Simulation summary

Pd12Mo (Im-3, No. 204), neutral Mo_{i}, 26-atom cell, Pd-rich by vdW-DF-C09 (remark: doubtful: it includes the strain energy of another functional's geometry) => E_f 1.59 eV
Pt3IrGe4 (Pm, No. 6), neutral Va_{Ir}, 32-atom cell, from the pure elements by HSE (remark: doubtful: it includes the strain energy of another functional's geometry) => E_f 1.41 eV
Zn3Hg2Cd2Te7 (Cm, No. 8), neutral Cd_{Hg} (site 2 of 2), 42-atom cell, from the pure elements by GGA-PBEsol => E_f -0.49 eV
Al2VCl8 (C2/c, No. 15), neutral native vanadium interstitial, 44-atom cell, from the pure elements by LDA (remark: doubtful: it includes the strain energy of another functional's geometry) => E_f 2.59 eV
ZnBa2NAs (P21/m, No. 11), neutral As_{i}, 30-atom cell, from the pure elements by HSE (remark: doubtful: it includes the strain energy of another functional's geometry) => E_f 1.82 eV
YbP (ytterbium phosphide) (Fm-3m, No. 225), neutral H_{i}, 32-atom cell, P-rich by PET-OMat-S (machine-learned potential) => E_f 0.57 eV
SnHgAg2Te4 (I-42m, No. 121), neutral Va_{Te}, 32-atom cell, from the pure elements by HSE (remark: doubtful: it includes the strain energy of another functional's geometry) => E_f 1.07 eV
Hg3BeS4 (Cm, No. 8), neutral Va_{Hg} (site 2 of 3), 32-atom cell, from the pure elements by PET-OMat-S+D3(BJ) (machine-learned potential) => E_f 1.94 eV
ZrLa6O12 (R-3, No. 148), neutral Zr_{La}, 38-atom cell, from the pure elements by r²SCAN => E_f -2.41 eV
MgMnTeO6 (P312), neutral Te interstitial, 27-atom cell, from the pure elements by r²SCAN (remark: not the ground state) => E_f 5.96 eV
Sn5AgSr2 (I4mm, No. 107), neutral H_{i}, 32-atom cell, from the pure elements by PET-OMat-S (machine-learned potential) => E_f 0.23 eV
Al7Ti (Fm-3m, No. 225), neutral Ti_{Al} (next to 10 Al and 2 Ti), 32-atom cell, Ti-rich by GGA-PBEsol => E_f -0.99 eV
Sn5Cu3Au3Pd (Cm, No. 8), neutral Va_{Sn} (site 1 of 5), 36-atom cell, from the pure elements by GGA-PBEsol (remark: doubtful: a label or description may not fit the structure that was computed) => E_f 1.56 eV
Y2NCl3 (Pbcn), neutral N vacancy, 24-atom cell, from the pure elements by r2SCAN+rVV10 => E_f 5.07 eV
VMoF6 (R-3), neutral Mo vacancy, 32-atom cell, from the pure elements by GGA-PBEsol (remark: doubtful: two programs disagree under PBEsol) => E_f 0.42 eV
Al2HgS4 (I-4, No. 82), neutral Va_{S}, 35-atom cell, from the pure elements by GGA-PBEsol => E_f 2.42 eV
Al3Zr12Sc (P4/mmm, No. 123), neutral Va_{Zr} (site 5 of 5), 32-atom cell, from the pure elements by PET-OMat-S (machine-learned potential) => E_f 2.20 eV
Sn2Ge11Si3 (Pm, No. 6), neutral Si_{Ge} (site 5 of 11), 32-atom cell, from the pure elements by GGA-PBEsol => E_f 0.13 eV
Rh7Ir (Fm-3m, No. 225), neutral Va_{Rh} (next to 2 Ir and 10 Rh), 32-atom cell, Rh-rich by GGA-PBEsol => E_f 2.10 eV
Ti3CS (Cmcm, No. 63), neutral Va_{C}, 30-atom cell, from the pure elements by r²SCAN => E_f 2.52 eV
Au14MnMg (P4/mmm, No. 123), neutral O_{i}, 32-atom cell, from the pure elements by r2SCAN+rVV10 (remark: doubtful: it includes the strain energy of another functional's geometry) => E_f 0.91 eV
W3Ti2N5 (P-6m2, No. 187), neutral Va_{N} (site 3 of 3), 40-atom cell, from the pure elements by r²SCAN => E_f 1.22 eV
AuYSi (P63/mmc, No. 194), neutral Va_{Y}, 24-atom cell, from the pure elements by HSE (remark: doubtful: it includes the strain energy of another functional's geometry) => E_f 4.48 eV
In3Cu2Y3 (P31m, No. 157), neutral Va_{In}, 24-atom cell, from the pure elements by MACE-MPA-0 (machine-learned potential) => E_f 1.71 eV